Task: estimate the PBEsol result for Si: the Si(001) surface with 1 As, 1 P and 3 H added, structure 8e0396.
Answer: energy change from the start -0.37 eV

Q: What does PBEsol give for SiO2: α-quartz with 1 O and 3 H added, and 1 Si removed, structure ae33c9?
A: The energy change from the start is -11.56 eV.

Task: estimate the PBEsol result for TiN: the TiN(001) surface with 1 O, 1 Si, 2 Ti and 2 H added, and 1 N removed, structure 3c1cf8.
Answer: energy change from the start -3.00 eV

Task: estimate the PBEsol result for C: diamond with 1 C and 3 H added, in charge state +1, structure 53ca7d.
Answer: energy change from the start -1.38 eV